r²SCAN+U+rVV10 run on MnReAsO7 in No. 147 finished: density = 5.62 g/cm³, energy above competing phases = 32 meV/atom
r²SCAN run on CsLa3Ir3Si10 in No. 38 finished: density = 6.79 g/cm³, energy above competing phases = 45 meV/atom, cohesive energy = 5.50 eV/atom, states at Fermi level = 0.32 per eV per atom
r²SCAN run on Bi2(SO4)3 in No. 15 finished: density = 4.83 g/cm³, energy above competing phases = -38 meV/atom, cohesive energy = 4.26 eV/atom [experiment: Bi2(SO4)3 (phase not stated): density 5.08 g/cm³]
r²SCAN run on Ti2Sn2Nb2N3 in No. 164 finished: density = 6.94 g/cm³, cohesive energy = 5.86 eV/atom, states at Fermi level = 0.324 per eV per atom
r²SCAN run on Zr6RuSn2 in No. 189 finished: density = 7.47 g/cm³, energy above competing phases = 29 meV/atom, cohesive energy = 5.72 eV/atom, states at Fermi level = 1.13 per eV per atom
r²SCAN run on Sc5Zr2Ta3Os10 in R3m finished: density = 14.43 g/cm³, energy above competing phases = 0 meV/atom, cohesive energy = 7.42 eV/atom, states at Fermi level = 0.21 per eV per atom
r²SCAN+rVV10 run on Mg9Si2Te12 in No. 162 finished: density = 4.72 g/cm³, energy above competing phases = 75 meV/atom, cohesive energy = 3.18 eV/atom
r²SCAN run on Na2PbS2 in No. 15 finished: density = 4.21 g/cm³, cohesive energy = 3.19 eV/atom
r²SCAN run on SrMgHgAs2 in No. 156 finished: density = 6.05 g/cm³, energy above competing phases = 5 meV/atom, cohesive energy = 2.79 eV/atom, states at Fermi level = 0.00 per eV per atom
r²SCAN+rVV10 run on trigonal Se finished: density = 4.86 g/cm³, energy above competing phases = 0 meV/atom, cohesive energy = 2.69 eV/atom [experiment: density 4.81 g/cm³ (hexagonal chains, 298 K), cohesive energy 227.1 kJ/mol (atomisation enthalpy at 298 K)]
r²SCAN run on La2Ni2Cu in No. 63 finished: density = 7.22 g/cm³, energy above competing phases = 3 meV/atom, cohesive energy = 4.46 eV/atom, states at Fermi level = 0.61 per eV per atom
r²SCAN run on Ga2S3 in No. 21 finished: density = 3.67 g/cm³, cohesive energy = 3.68 eV/atom [experiment: Ga2S3 (Cc): cohesive energy 3.92 eV per atom (heats of formation); Ga2S3 (β): density 3.63 g/cm³ (300 K)]